Simulation summary

Crystal  Symmetry  Functional  Remark  Highest zone-center phonon [cm⁻¹]
Ni2AuIn4  #166  PET-OMat-S (machine-learned potential)  without LO-TO splitting  180